RPBE run on HfNiH3 (021) [Cmcm] (remark: on (021), nearest to Ni) finished: final-state energy EFS for H2 dissociation (adjacent fragments, RPBE) = 0.28 eV
r2SCAN run on OsSbS [P2_1/c] finished: high-frequency dielectric constant ε∞ (r2SCAN) = 16.05
r2SCAN run on YAl12 [P6_3/m] finished: density = 3.03 g/cm^3, signed distance to the hull of all other phases (positive above) = 101 meV/atom, E_coh = 3.68 eV atom⁻¹, electronic DOS g(EF) = 0.51 per eV per atom
r2SCAN+rVV10 run on Li4Ag5CuCd4In10S24 [P-4] finished: volume per atom = 23.5 Å^3/atom
PBEsol run on DyRuSi2 [Cmcm] finished: density = 7.71 g/cm^3, signed distance to the hull of all other phases (positive above) = 70 meV/atom, electronic DOS g(EF) = 0.45 per eV per atom
r2SCAN run on PbGaF7 [Imma] finished: total magnetic moment per atom = 0.00 μB/atom
r2SCAN run on Ti4Nb4Re4Hg3 [I4/mmm] finished: modulus of rigidity = 73 GPa, E-modulus = 191 GPa
r2SCAN+rVV10 run on ordered Mg0.2Hg0.8S [I-4] finished: total magnetic moment per atom = 0.00 μB/atom
HSE06 run on Na7Pr16CuGeRu7O48 [P-1] finished: volume per atom = 12.9 Å^3/atom
r2SCAN+rVV10 run on NaLiCdSiSe4 [Pc] finished: formation energy = -0.91 eV atom⁻¹
r2SCAN run on ZnBe2O3 [I-4m2] finished: EST(h⁺) = 0.32 eV, single-particle level of the hole polaron measured from the VBM = 0.85 eV
r2SCAN, with a core hole run on Mn2Co2Ni2SnGe [P-4m2], element: Ni finished: site-averaged nickel 2p3/2 XPS binding energy calculated with a core hole = 852.94 eV, range of Ni 2p3/2 core-level binding energies across sites = 0.00 eV